When Mo2InAgO8 in I-4 is calculated with PBE, the m_e* is 0.98 mₑ.

When Sc4YN5 in C2/m is calculated with r2SCAN (remark: doubtful), the m_e* is 0.23 mₑ.

When BaNCTeCl in P2_1/m (+1.2% equibiaxial strain in (100)) is calculated with PW91, the m_e* is 1.49 mₑ.

We ran PBE on ZrHfSr2O6 in P4/mbm ((001) plane strained biaxially by +2.4%, remaining dimensions unchanged) and found that its m_e* is 0.65 mₑ.

When AlScYLaO6 in R3 is calculated with r2SCAN (remark: doubtful), the m_e* is 2.07 mₑ.

When tetragonal SnSrO3 (+3% equibiaxial strain in (100)) is calculated with r2SCAN, the m_e* is 0.29 mₑ.

We ran AM05 on Hf4S7Se in R3m and found that its m_e* is 0.29 mₑ.

When Al5PAs2Sb2 in R3m is calculated with PBEsol, the m_e* is 0.35 mₑ.

We ran GLLB-SC on ZnMgO2 in Pm (+1% equibiaxial strain in (010)) and found that its m_e* is 0.36 mₑ.

We ran GFN1-xTB (tight binding) on AlB3N2As2 in Cm and found that its m_e* is 0.30 mₑ.

When a sheet of MoWSe4 (biaxial in-plane strain ε = +2%) is calculated with PBEsol, the m_e* is 0.39 mₑ.

We ran WC on Mg3PAs in Pmm2 (remark: doubtful) and found that its m_e* is 0.36 mₑ.

We ran PBE on Ge3Si5 in Amm2 (+1% biaxial strain in the (100) plane) (remark: doubtful: the result may have an error that comes from the set-up or the analysis) and found that its m_e* is 0.17 mₑ.

When HgCdS2 in Cm is calculated with AM05, the m_e* is 0.06 mₑ.

We ran vdW-DF-cx on AlGaIn2O6 in R3 and found that its m_e* is 0.21 mₑ.

We ran r2SCAN on AlGa3AsP2Sb in Amm2 and found that its m_e* is 0.17 mₑ.